Simulation summary

- (11-20)-oriented ordered In0.5Ga0.5P0.5As0.5 surface (space group R3m), film 6.2 angstroms in thickness: revPBE+D3(BJ) ionisation energy 5.07 eV
- KO3Br (space group R3m), (11-20) surface, 17.8 Å film: PBEsol+D3 (remark: doubtful: it includes the strain energy of another functional's geometry) specific surface energy 0.37 J/m^2
- LiFeP (space group P4/nmm): GGA-PBE electronic density of states near the Fermi level (within about 0.2 eV) 0.513 states/eV per atom
- (0 0 1)-oriented rock-salt lithium bromide surface, film 8.1 angstroms in thickness: HSE06@PBE ionisation energy 7.37 eV
- SrGaAl2Si (space group P-3m1), substitutional Au on the Ga site, substituted fraction x = 1/8: r2SCAN+SOC (remark: doubtful: it includes the strain energy of another functional's geometry) substitution energy -0.74 eV
- AgAs2 (space group Pnnm), (001) surface, 4.5 Å film: GGA-PBE specific surface energy 0.60 J/m^2
- diamond-cubic Ge (space group Fd-3m), (110) surface, 18.3 Å film, hydrogen-capped: r²SCAN calculated band gap E_g 0.70 eV
- NbPbS2 (space group P63/mmc), substitutional I on the S site, substituted fraction x = 1/16: GGA-PBE electronic density of states near the Fermi level (within about 0.4 eV) 0.294 states/eV per atom
- (11-20)-oriented Ge2SiC surface (space group R3m), film 5.3 angstroms in thickness: DFT-LDA work function 5.03 eV
- (11-20)-oriented AuCuSnBi surface (space group P3m1), film 8.9 angstroms in thickness: GGA-PBE mean NN distance 2.698 Å, geometric slab thickness excluding atomic radii 6.820 Å, minimum atomic pair distance r_min 2.656 Å
- (0 0 1)-oriented YSc2N3 surface (space group Immm), film 4.9 angstroms in thickness: r²SCAN work function 3.52 eV
- ordered MoS0.75Se0.5Te0.75 (space group Cm), neutral Mo monovacancy (next to 2 S, 2 Se and 2 Te), cell size N_atoms = 24: DFT-LDA calculated HOMO-LUMO gap 0.000 eV
- TiGeSi2O8 (space group Immm), neutral Ti on the Si site, cell size N_atoms = 36: r²SCAN mean outward relaxation of the nearest neighbours around the defect 0.121 Å, largest displacement of a host atom 0.156 Å
- cadmium(II) oxide (CdO) (space group Fm-3m), neutral H at an interstitial site, cell size N_atoms = 32: GGA-PBE largest displacement of a host atom 0.198 Å
- chalcopyrite MgSnAs2: HSE06@PBE calculated minimum direct energy gap 0.963 eV
- phase III sodium sulphate: GGA-PBE reciprocal of the direction-averaged inverse hole effective mass 3.457 m0
- ScGe2SbTe5 (space group P3m1), neutral Sb vacancy, 36-atom cell, from the pure elements: GGA-PBE (remark: doubtful: it includes the strain energy of another functional's geometry) defect formation energy 0.99 eV
- ordered Sn0.5Ge0.5CrTe3, two-dimensional structure: HSE (remark: doubtful) ionisation energy 5.26 eV
- Sc2AlN3 (space group Cmcm), (001) surface, 4.3 Å film: LAK electron affinity χ 1.89 eV
- ordered Hf0.5Zr0.5N (space group P-6m2), (0001) biaxial strain, ε_∥ = -1.2%: r²SCAN electronic density of states near the Fermi level (within about 0.4 eV) 0.245 states/eV per atom
- caesium hexafluorobromate (CsBrF6) (space group R-3): GGA-PBEsol calculated minimum direct energy gap 4.006 eV
- ordered In0.6Al0.4As0.2Sb0.8 (space group Cm): DFT-LDA formation energy -0.16 eV atom⁻¹
- (1 1 0)-oriented PtCuO2 surface (space group Pmna), film 8.2 angstroms in thickness: r²SCAN (remark: doubtful: it includes the strain energy of another functional's geometry) specific surface energy 1.46 J/m^2
- NaH (space group Fm-3m), (110) surface, 3.4 Å film: GGA-PBE ionisation energy 4.28 eV